Compound  Symmetry  System  Method  Remark  Formation energy [eV atom⁻¹]
rhombohedral ordered In0.8Ga0.2N  No. 160  -  PET-MAD-S 1.6+D3(BJ) (machine-learned potential)  -  -0.22
rhombohedral ordered SnS0.5Se0.5  No. 166  -  PET-OMat-S (machine-learned potential)  -  -0.43
monoclinic ordered Ga0.5Al0.5P0.25As0.75  No. 8  -  PBEsol+D3(BJ)  doubtful: it includes the strain energy of another functional's geometry  -0.33
trigonal hafnium tungsten vanadium carbide HfWVC3  No. 164  P-3m1 atomic arrangement with 33% mixed pairs  r²SCAN+SOC  doubtful: it includes the strain energy of another functional's geometry  -0.48
Ni4CuAl3  P4/mmm  -  PET-OMat-S (machine-learned potential)  -  -0.51
trigonal ordered Hg0.25Zn0.75S0.75Se0.25  No. 156  -  MACE-MPA-0 (machine-learned potential)  -  -0.60
rhombohedral MgB2ZrO6  No. 148  -  DFT (LDA)  -  -3.07
NbCrP  Pnma  -  LAK  doubtful: it includes the strain energy of another functional's geometry  -0.67
Zn2Sn2P3As  C2  -  DFT (PBEsol)  -  -0.18
AuCuSn2  P-3m1  -  SevenNet-0 (machine-learned potential)  -  -0.12
tetragonal lead hafnium titanium oxide Pb3HfTi2O9  No. 123  -  SevenNet-l3i5 (machine-learned potential)  -  -2.36
Cs3MnNi2F9  P63/mmc  -  PBE+U  -  -2.76
tetragonal gold hafnium sulfide Au4HfS4  No. 121  -  DFT (PBE)  -  -0.30
monoclinic Sn2HfSiO8  No. 12  -  MACE-MPA-0 (machine-learned potential)  -  -2.45
trigonal lead magnesium fluoride Pb2MgF6  No. 164  -  PET-MAD-S 1.6 (machine-learned potential)  -  -2.89
TiVC2  R-3m  -  PET-MAD-S 1.6 (machine-learned potential)  -  -0.83
rhombohedral lead aluminum tin oxide PbAl2SnO6  No. 155  -  DFT (PBE)  -  -1.97
cubic PbZrO3  Pm-3m  started as Pmmm  DFT (r2SCAN)  doubtful: it includes the strain energy of another functional's geometry  -2.72
orthorhombic magnesium mercury oxide MgHg2O3  No. 36  -  MACE-MPA-0 (machine-learned potential)  -  -1.13
rhombohedral titanium molybdenum nitride TiMoN2  No. 166  -  DFT (PBE)  -  -0.95
Mg3Sc  P63/mmc  -  PET-MAD-S 1.6 (machine-learned potential)  -  0.25
trigonal bismuth niobium telluride BiNbTe2  No. 164  -  MACE-MPA-0 (machine-learned potential)  -  -0.24
hexagonal ordered HfTa0.5Nb0.5N2  No. 187  -  DFT (r2SCAN)  -  -1.60
rhombohedral ordered Mg0.5Cd0.5Se  No. 160  -  vdW-DF-C09  -  -0.89